1. reaction Mo(CO)$_2$* → Mo(CO)* + CO* on Mo/Si-terminated tetragonal MoSi$_2$(110): harmonic transition-state theory on rev-vdW-DF2 (remark: this method missed its lab check on barriers) log10 of the forward rate constant in s⁻¹ at 200 °C 5.1, log10 of the forward rate constant in s⁻¹ at 300 °C 6.5, log10 of the forward rate constant in s⁻¹ at 400 °C 7.5, log10 of the reverse rate constant in s⁻¹ at 300 °C, per site at unit coverages 10.2
2. the reaction Ni(tmeda)Cl2* + Al(CH3)2Cl* → Ni(tmeda)Cl* + Al(CH3)2Cl2* on Al-terminated Ni2Al3(10-11), tmeda: tetramethylethylenediamine: harmonic transition-state theory on rev-vdW-DF2 (remark: this method missed its lab check on barriers; only an estimate, as no saddle converged; further bonds break past the saddle) log₁₀(k$_1$/s⁻¹), forward step, per site with θ = 1 for each adsorbed reactant, T = 200 °C 8.4, log₁₀(k$_1$/s⁻¹), forward step, per site with θ = 1 for each adsorbed reactant, T = 300 °C 9.1, log₁₀(k$_1$/s⁻¹), forward step, per site with θ = 1 for each adsorbed reactant, T = 400 °C 9.6, log10 of the reverse rate constant in s⁻¹ at 300 °C, per site at unit coverages 5.8
3. reaction Ir(acac)(CO)2* → Ir(CH3C(O)CC(CH3)O)(CO)2* + H* on Ir(211) precovered with 1.6 acac per nm², 1.82 nm² cell, acac: acetylacetonate: harmonic transition-state theory on r2SCAN+rVV10//rev-vdW-DF2 (remark: the same calculation in rev-vdW-DF2 missed its lab check on clean surfaces' barriers; the layer rearranges into a higher form than its reference, and a lower one may exist; the layer has a lower arrangement that the search missed; the search may have missed a lower arrangement of the layer; may be too fast, as any rise to the separated fragments isn't counted) log10 of the forward rate constant in s⁻¹ at 200 °C 10.4, log10 of the forward rate constant in s⁻¹ at 300 °C 11.0, log10 of the forward rate constant in s⁻¹ at 400 °C 11.4
4. reaction Ni(iPr-dad)2* → Ni(iPr-dad)* + iPr-dad* on Al/Ni-terminated NiAl(110) precovered with 21.9 Ni per nm², 1.64 nm² cell, iPr-dad: 1,4-diisopropyl-1,4-diazabutadiene: harmonic transition-state theory on rev-vdW-DF2 (remark: this method missed its lab check on clean surfaces' barriers; the barrier may be far too high, as the path may not begin at the reactant's lowest pose; the program warned about an electronic state; DFT didn't follow the whole path; may be too fast, as any rise to the separated fragments isn't counted) log10 of the forward rate constant in s⁻¹ at 200 °C 3.4, log10 of the forward rate constant in s⁻¹ at 300 °C 5.2, log10 of the forward rate constant in s⁻¹ at 400 °C 6.4, log10 γ at 300 °C, γ = reaction probability per gas-surface collision 0.0
5. the reaction RuO3(OH)* + H* → RuO3* + H2O* on Al/Ru-terminated RuAl(110): harmonic transition-state theory on RPBE//rev-vdW-DF2 (remark: the saddle is only one stage's, and another may be higher; DFT didn't follow the whole path) log₁₀(k$_1$/s⁻¹), forward step, per site with θ = 1 for each adsorbed reactant, T = 200 °C -1.3, log₁₀(k$_1$/s⁻¹), forward step, per site with θ = 1 for each adsorbed reactant, T = 300 °C 1.0, log₁₀(k$_1$/s⁻¹), forward step, per site with θ = 1 for each adsorbed reactant, T = 400 °C 2.7, log10 of the reverse rate constant in s⁻¹ at 300 °C, per site at unit coverages 3.5
6. the reaction HCl* → Cl* + H* on Ru/Si-terminated CsCl-type RuSi(110) precovered with 6.2 P per nm², 0.97 nm² cell: harmonic transition-state theory on rev-vdW-DF2 (remark: this method missed its lab check on clean surfaces' barriers) log10 of the forward rate constant in s⁻¹ at 200 °C 9.4, log10 of the forward rate constant in s⁻¹ at 300 °C 9.8, log10 of the forward rate constant in s⁻¹ at 400 °C 10.0, log10 γ at 300 °C, γ = reaction probability per gas-surface collision -2.3
7. Co(CH$_3$C(O)CC(CH$_3$)O)(acac)* dissociation into Co(acac)* and CH$_3$C(O)CC(CH$_3$)O* on Co/Si-terminated CoSi$_2$(110), acac: acetylacetonate: harmonic transition-state theory on RPBE//rev-vdW-DF2 (remark: the barrier may be too low, as DFT didn't follow the whole path; the barrier may be far too high, as the path may not begin at the reactant's lowest pose) log10 of the forward rate constant in s⁻¹ at 200 °C 5.1, log10 of the forward rate constant in s⁻¹ at 300 °C 6.3, log10 of the forward rate constant in s⁻¹ at 400 °C 7.2
8. CH$_3$C(CH$_3$)OH* → CH$_3$C(CH$_2$)OH* + H* on W(110): harmonic transition-state theory on RPBE//rev-vdW-DF2 log10 of the forward rate constant in s⁻¹ at 200 °C 8.5, log10 of the forward rate constant in s⁻¹ at 300 °C 9.3, log10 of the forward rate constant in s⁻¹ at 400 °C 9.8, log10 of the reverse rate constant in s⁻¹ at 300 °C, per site at unit coverages 1.3